DFT results

Compound	Symmetry	Method	Remark	Result
AuBiO2	P4mm	r2SCAN meta-GGA	doubtful	density of electronic states g(E) within roughly 0.2 eV on either side of the Fermi level 0.116 states/eV per atom
TiMo	Cmmm, No. 65	PBEsol+SOC	-	density of electronic states g(E) within roughly 0.2 eV on either side of the Fermi level 1.207 states/eV per atom; ⟨v_F⟩ 4.401 10⁵ m/s
SrZn2N2	P2/m	optB88-vdW	-	density of electronic states g(E) within roughly 0.2 eV on either side of the Fermi level 0.215 states/eV per atom
YNi2Si2	I4/mmm	r2SCAN meta-GGA	-	density of electronic states g(E) within roughly 0.2 eV on either side of the Fermi level 0.581 states/eV per atom